First-principles data

Formula & Symmetry & Method & Remark & Negative of the reaction energy (−ΔEr) with solid S [eV per S atom] \\
\hline
NiTe2 & Fd-3m & r²SCAN+rVV10 & the crystal is unstable & 0.39 \\